Crystal; System; Functional; Remark; Transition-state energy relative to that on the clean surface, both referenced to the gas phase [eV]
reaction Ru(C2H5)Cp(CO)2* → Ru(C2H4)Cp(CO)2* + H* on Ru(10-15) precovered with 8.9 O per nm²; 1.69 nm² cell; r2SCAN+rVV10//rev-vdW-DF2; "the same calculation in rev-vdW-DF2 missed its lab check on clean surfaces' barriers; the layer has a lower arrangement that the search missed; the layer rearranges into a higher form than its reference, and a lower one may exist; the search may have missed a lower arrangement of the layer; it binds differently on the clean surface; further bonds break past the saddle"; 2.10